First-principles data

At the r²SCAN-D4/SMD//B3LYP-D4 with 12 explicit outer waters level, the aqueous equilibrium [Co(C6H5O7)(H2O)3] ⇌ [Co(C6H4O7)(H2O)3]⁻ + H⁺ (ligand, in any protonation state: citrate) (remark: the same calculation in ωB97M-V/SMD missed its lab check; the method's mean absolute error on like measurements is 2.6 log units) shows a pKa (25 °C) of 4.7.